Simulation summary

Calculations on cubic CaYMgGa [F-43m, No. 216] with r2SCAN yield an absorption of a small sphere in water (400 to 700 nm) of 15 μm²/μm³ and an absorption of a small sphere in water (700 to 1350 nm) of 6.3 μm²/μm³.

Calculations on Rh2PtSb [Immm] with r2SCAN yield an absorption of a small sphere in water (400 to 700 nm) of 15 μm²/μm³ and an absorption of a small sphere in water (700 to 1350 nm) of 4.0 μm²/μm³.

Calculations on hexagonal Hf3CoPd2Al3 [P-62m, No. 189] with r2SCAN yield an absorption of a small sphere in water (400 to 700 nm) of 12 μm²/μm³ and an absorption of a small sphere in water (700 to 1350 nm) of 3.8 μm²/μm³.

Calculations on orthorhombic La3ScGe2 [Immm, No. 71] with r2SCAN yield an absorption of a small sphere in water (400 to 700 nm) of 17 μm²/μm³ and an absorption of a small sphere in water (700 to 1350 nm) of 5.6 μm²/μm³.

With r2SCAN, we obtain for Y4AuZn3 [P4/mmm] an absorption of a small sphere in water (400 to 700 nm) of 19 μm²/μm³ and an absorption of a small sphere in water (700 to 1350 nm) of 7.2 μm²/μm³.

Calculations on monoclinic Y2Bi2O [C2/m, No. 12] with r2SCAN+rVV10 yield an absorption of a small sphere in water (400 to 700 nm) of 13 μm²/μm³ and an absorption of a small sphere in water (700 to 1350 nm) of 5.6 μm²/μm³.

Calculations on CaPtZnSi2 [I-4m2] with r2SCAN yield an absorption of a small sphere in water (400 to 700 nm) of 14 μm²/μm³ and an absorption of a small sphere in water (700 to 1350 nm) of 9.4 μm²/μm³.

With r2SCAN, we obtain for cubic HfRhPdAl [F-43m, No. 216] an absorption of a small sphere in water (400 to 700 nm) of 16 μm²/μm³ and an absorption of a small sphere in water (700 to 1350 nm) of 8.3 μm²/μm³.

With r2SCAN, we obtain for cubic HoAu2In [Fm-3m, No. 225] an absorption of a small sphere in water (400 to 700 nm) of 29 μm²/μm³ and an absorption of a small sphere in water (700 to 1350 nm) of 2.8 μm²/μm³.

Calculations on orthorhombic MnCu4Ga [Cmmm, No. 65] with r2SCAN yield an absorption of a small sphere in water (400 to 700 nm) of 20 μm²/μm³ and an absorption of a small sphere in water (700 to 1350 nm) of 5.5 μm²/μm³.

With r2SCAN, we obtain for orthorhombic nickel bismuthide [Cmcm, No. 63] an absorption of a small sphere in water (400 to 700 nm) of 13 μm²/μm³ and an absorption of a small sphere in water (700 to 1350 nm) of 3.4 μm²/μm³.

Calculations on hexagonal TmRhSn [P-62m, No. 189] with r2SCAN yield an absorption of a small sphere in water (400 to 700 nm) of 12 μm²/μm³ and an absorption of a small sphere in water (700 to 1350 nm) of 6.2 μm²/μm³.

With r2SCAN, we obtain for UFe8Al4 [I4/mmm] an absorption of a small sphere in water (400 to 700 nm) of 15 μm²/μm³ and an absorption of a small sphere in water (700 to 1350 nm) of 3.8 μm²/μm³.

With r2SCAN, we obtain for orthorhombic ScAg2Sn [Pmmn, No. 59] an absorption of a small sphere in water (400 to 700 nm) of 19 μm²/μm³ and an absorption of a small sphere in water (700 to 1350 nm) of 4.7 μm²/μm³.

With r2SCAN, we obtain for cubic MoCr4Ir [F-43m, No. 216] an absorption of a small sphere in water (400 to 700 nm) of 8.9 μm²/μm³ and an absorption of a small sphere in water (700 to 1350 nm) of 2.5 μm²/μm³.

Calculations on tetragonal La2YInN [P4/mmm, No. 123] with r2SCAN+rVV10 yield an absorption of a small sphere in water (400 to 700 nm) of 20 μm²/μm³ and an absorption of a small sphere in water (700 to 1350 nm) of 4.1 μm²/μm³.